When LAU-type SiO2 at 393 K and 4 bar (Xe alone) is calculated with VASP (rev-vdW-DF2), the barrier through the crystal is 9.04 RT and the log10 of the Henry constant in mmol/(g bar) is 0.744.